DFT results

According to r²SCAN+rVV10, monoclinic CsAgHfSe$_3$ (space group P2$_1$/m, #11) has a ρ of 6.47 g/cm3, a formation energy ΔE$_{cp}$ relative to the most competing phases of -17 meV per atom and an E$_{coh}$ of 4.39 eV/atom.

According to r²SCAN+U+rVV10, alpha-quartz GeO2 (space group P3121) has a ρ of 4.39 g/cm3. Measurements on GeO2 (P3121) find a density of 4.25 g/cm³ (hexagonal, 298 K).

According to r²SCAN+U, triclinic Mg$_3$RuW$_4$O$_{16}$ (space group P$\bar{1}$, #2) has a ρ of 7.31 g/cm3 and a formation energy ΔE$_{cp}$ relative to the most competing phases of 100 meV per atom.

At the r²SCAN+rVV10 level, hexagonal CsMo$_3$Te$_3$ (space group P6$_3$/m, #176) shows a ρ of 6.53 g/cm3, a formation energy ΔE$_{cp}$ relative to the most competing phases of -48 meV per atom and an E$_{coh}$ of 4.36 eV/atom.

At the DFT-r2SCAN level, cubic Ru$_{10}$Ir$_{17}$ (space group F$\bar{4}$3m, #216) shows a ρ of 18.85 g/cm3, a formation energy ΔE$_{cp}$ relative to the most competing phases of 31 meV per atom, an E$_{coh}$ of 6.83 eV/atom and a density of states at the Fermi level of 0.98 per eV per atom.

At the DFT-r2SCAN level, SnF3 (space group R-3) shows a ρ of 4.29 g/cm3, a formation energy ΔE$_{cp}$ relative to the most competing phases of 29 meV per atom and an E$_{coh}$ of 4.05 eV/atom.

At the r²SCAN+rVV10 level, B1 CaSe shows a ρ of 3.83 g/cm3 and an E$_{coh}$ of 4.79 eV/atom. Measurements on it find a density of 3.8 g/cm³ and a cohesive energy of 191 kcal/mol (298 K).

According to DFT-r2SCAN, orthorhombic ZrTa$_2$C$_3$ (space group Fddd, #70) has a ρ of 11.60 g/cm3, a formation energy ΔE$_{cp}$ relative to the most competing phases of 0 meV per atom, an E$_{coh}$ of 8.23 eV/atom and a density of states at the Fermi level of 0.28 per eV per atom.

At the r²SCAN+U+rVV10 level, monoclinic Co$_9$Ti$_3$Si$_{16}$B$_2$O$_{50}$ (space group Cm, #8) shows a ρ of 3.13 g/cm3 and a formation energy ΔE$_{cp}$ relative to the most competing phases of 117 meV per atom.

According to DFT-r2SCAN, tetragonal TaMo$_2$N (space group P4/nmm, #129) has a ρ of 12.21 g/cm3, an E$_{coh}$ of 6.66 eV/atom and a density of states at the Fermi level of 0.263 per eV per atom.

According to r²SCAN+rVV10, TmLuO2(O2) (space group P-1) has a ρ of 8.11 g/cm3 and a formation energy ΔE$_{cp}$ relative to the most competing phases of 135 meV per atom.

At the r²SCAN+rVV10 level, orthorhombic CsLi$_2$TlTiO$_4$ (space group Pbam, #55) shows a ρ of 5.62 g/cm3, a formation energy ΔE$_{cp}$ relative to the most competing phases of 98 meV per atom and an E$_{coh}$ of 4.75 eV/atom.

At the DFT-r2SCAN level, HfCu2Si2 (space group P4/nmm) shows a ρ of 8.38 g/cm3, a formation energy ΔE$_{cp}$ relative to the most competing phases of 46 meV per atom, an E$_{coh}$ of 5.07 eV/atom and a density of states at the Fermi level of 0.32 per eV per atom.

At the DFT-r2SCAN level, BeSi34B2C36 (space group Cm) shows a ρ of 3.20 g/cm3, a formation energy ΔE$_{cp}$ relative to the most competing phases of 56 meV per atom and an E$_{coh}$ of 6.39 eV/atom.

According to DFT-r2SCAN, LuTi5Pt5AuGe6 (space group R3m) has a ρ of 10.49 g/cm3, a formation energy ΔE$_{cp}$ relative to the most competing phases of 64 meV per atom, an E$_{coh}$ of 5.49 eV/atom and a density of states at the Fermi level of 0.11 per eV per atom.

At the r²SCAN+rVV10 level, triclinic GeH$_2$TeO$_6$ (space group P1, #1) shows a ρ of 4.86 g/cm3, a formation energy ΔE$_{cp}$ relative to the most competing phases of 71 meV per atom and an E$_{coh}$ of 4.05 eV/atom.